The (11-20) surface of ScZr2Rh4Zn (R-3m) (4.5 Å film) was studied in DFT-HSE06 (remark: doubtful: it includes the strain energy of another functional's geometry), where its surface energy equals 1.69 J/m2.
Within DFT-r2SCAN, P4Sc5Se (I4/m) is found to have a formation energy of -1.78 eV/atom.
Within DFT-PBEsol, the (100) facet of rutile GeO2 (4.4 Å slab) is found to have an ionization energy of 8.61 eV.
Within DFT (LDA), BiS2Sc3Se4 (P21/m) (remark: doubtful: it includes the strain energy of another functional's geometry) is found to have a formation energy of -1.43 eV/atom.
Within DFT-HSE06, the (10-10) surface of AuAg5 (P-62m) (8.6 Å film) is found to have a density of states within about 0.2 eV of the Fermi level of 0.301 states/eV per atom.
Within DFT-PBEsol, the (110) facet of AlMoRu (I4mm) (4.2 Å slab) is found to have a surface energy of 2.73 J/m2.
Pt replacing Ir (12-fold site) in HfIr3Y2 (P4/mmm) (1 out of 27) was studied in OFR2 (remark: doubtful), where its density of states within about 0.4 eV of the Fermi level equals 0.451 states/eV per atom.
Within DFT-r2SCAN, the (100) facet of Ag4BaPd2 (I4/mmm) (10.5 Å slab) is found to have a density of states within about 0.2 eV of the Fermi level of 0.325 states/eV per atom.